DFT results

DFT-PBEsol predicts that the band of the wag of NH2 bonded to Hf and N (mixed with the bend of OH bonded to Hf and Si; one mode per cell) at the reacting site after the step O-HfCl3* + N2H4 → O-HfCl2(NHNH2)* + HCl (earlier: HfCl4 binds at O-H and loses Cl as HCl) on alpha-cristobalite SiO2 (101) surface carrying 4.9 × 10¹⁴ single silanols/cm² (A_cell = 1.6 nm²) (remark: not checked against measurements; another conformer than in r2SCAN+rVV10; the product may have lower forms; rough, from few k-points) has a total in-plane IR intensity per cell (both components added) of 140 km/mol.